r²SCAN+rVV10 and r²SCAN predicts that AgCd2AlTe4 [I-42m] has a hole polaron effective mass of 0.60 m0.
r²SCAN+rVV10 and r²SCAN gives the mercury cadmium sulfide Hg₂CdS₃ [Cmc2₁, no. 36] a hole polaron effective mass of 1.1 m0.
r²SCAN+rVV10 and r²SCAN predicts that the silver gallium aluminum selenide Ag₂GaAlSe₄ [I4̄, no. 82] has a hole polaron effective mass of 0.62 m0.
r2SCAN predicts that Zr3GeO8 [I-42m] has a hole polaron effective mass of 6.3 m0.
r²SCAN+rVV10 and r²SCAN gives Ba2ThS6 [P42/nmc] a hole polaron effective mass of 2.5 m0.
r2SCAN predicts that the barium scandium molybdenum oxide Ba₃Sc₂MoO₉ [P3̄m1, no. 164] has a hole polaron effective mass of 6.3 m0.
r2SCAN predicts that Zr2RuPdBi2 [I-42d] has a hole polaron effective mass of 0.61 m0.
r2SCAN predicts that the barium strontium vanadium nitride BaSrV₄N₈ [P3̄1m, no. 162] has a hole polaron effective mass of 3.4 m0.